First-principles data

Q: What does PET-OMAD-S (machine-learned potential) give for a neutral vacant tungsten site (VW) (8-fold site) in hexagonal W₅Ge₃ in P6₃/mcm, #193 (32-atom simulation cell, Ge-rich chemical potentials)?
A: The formation energy is -0.82 eV.

Task: estimate the rev-vdW-DF2 result for a neutral S vacancy (next to 3 Ta) in MoTaS4 in P-6m2 (24-atom cell).
Answer: average outward relaxation of the first-neighbor shell around the defect 0.151 Å and largest displacement of a host atom 0.322 Å

Q: What does BLYP give for Rh2Co7Ag3 in P3m1 (remark: doubtful: it includes the strain energy of another functional's geometry)?
A: The E_form is 0.27 eV/atom.

Task: estimate the DFT-PBEsol result for neutral carbon at an interstitial site (Cᵢ) in stannite-type Cu₂FeSnSe₄ (32-atom supercell, referenced to the pure elements).
Answer: formation energy 3.15 eV

Q: What does PBE+D3(BJ) give for a sheet of rhombohedral WSTe in R3m, #160 (layer count 2) (remark: doubtful)?
A: The electron affinity is 5.49 eV.

Task: estimate the DFT (LDA) result for orthorhombic ZrP₂ in Pnma, #62 (remark: doubtful: it includes the strain energy of another functional's geometry).
Answer: E_form -1.12 eV/atom

Q: What does rev-vdW-DF2 give for neutral titanium on the niobium site (TiNb) in rhombohedral TiNbRu₄Al₂ in R3̄m, #166 (supercell of 32 atoms) (remark: doubtful)?
A: The electronic density of states near the Fermi level (within about 0.4 eV) is 0.533 states/eV per atom.

Q: What does DFT-PBEsol give for the orthorhombic ordered Ba₀.₅Sr₀.₅O₂(100) surface in Pmn2₁, #31 (7.6 Å thick)?
A: The ionization potential (IP) is 3.39 eV.